First-principles data

HSE06 predicts that the nitrogen–nitrogen complex (N_O–N_O) in low quartz (SiO2) (charge -1, spin 1/2, about C1 symmetry, nucleus: O with 2 Si at 1.60 to 1.64 Å, 5.05 Å from the atom with the most spin) (remark: HSE06, which gave the structure, may spread the hole too far) has a principal ¹⁷O hyperfine value (smallest in size) of -3.71 MHz, a principal ¹⁷O hyperfine value (middle in size) of -3.87 MHz, a principal ¹⁷O hyperfine value (largest in size) of -6.74 MHz and a core-polarization part of the isotropic ¹⁷O hyperfine coupling of 0.61 MHz.

HSE06 predicts that the vacancy–carbon complex (v_O–C_O) in polar orthorhombic HfO2 (Pca2_1, #29) (charge -1, spin 1/2, on the O site with 3 Hf at a mean 2.10 Å and the O site with 4 Hf at a mean 2.18 Å, about C1 symmetry, nucleus: O with 3 Hf at 2.05 to 2.17 Å, 3.74 Å from the atom with the most spin) (remark: this charge is never the stable one; the electron may be partly the host's own) has a principal ¹⁷O hyperfine value (smallest in size) of -6.47 MHz, a principal ¹⁷O hyperfine value (middle in size) of -6.62 MHz, a principal ¹⁷O hyperfine value (largest in size) of -14.4 MHz and a core-polarization part of the isotropic ¹⁷O hyperfine coupling of 1.81 MHz.

HSE06 predicts that selenium on the oxygen site in InGaZnO4 (P2/m, #10) (Ga and Zn ordered in rows, charge +1, spin 1/2, on the O site with 2 Ga and 2 Zn at a mean 2.03 Å, about Cs symmetry, nucleus: O with 1 Zn at 1.94 Å and 3 In at 2.17 to 2.18 Å, 2.96 Å from the atom with the most spin) (remark: this charge is never the stable one) has a principal ¹⁷O hyperfine value (smallest in size) of -11.4 MHz, a principal ¹⁷O hyperfine value (middle in size) of -11.4 MHz, a principal ¹⁷O hyperfine value (largest in size) of -46.3 MHz and a core-polarization part of the isotropic ¹⁷O hyperfine coupling of 9.94 MHz.

HSE06 predicts that a vacancy of Zn in wurtzite ZnO (P63mc) (charge 0, spin 1, about Cs symmetry, nucleus: O with 3 Zn at 1.89 to 1.90 Å, 3.51 Å from the atom with the most spin) has a principal ¹⁷O hyperfine value (smallest in size) of 0.25 MHz, a principal ¹⁷O hyperfine value (middle in size) of -0.62 MHz, a principal ¹⁷O hyperfine value (largest in size) of -10.4 MHz and a core-polarization part of the isotropic ¹⁷O hyperfine coupling of 3.22 MHz.

HSE06 gives C on Al's site next to a vacancy of Al in α-Al2O3 (R-3c) (charge +1, spin 3/2, about C1 symmetry, nucleus: O with 4 Al at 1.87 to 2.01 Å, 6.79 Å from the atom with the most spin) (remark: a state with opposed spins is lower; the ground state is unsure) a principal ¹⁷O hyperfine value (smallest in size) of -1.11 MHz, a principal ¹⁷O hyperfine value (middle in size) of -1.15 MHz, a principal ¹⁷O hyperfine value (largest in size) of -24.1 MHz and a core-polarization part of the isotropic ¹⁷O hyperfine coupling of 6.25 MHz.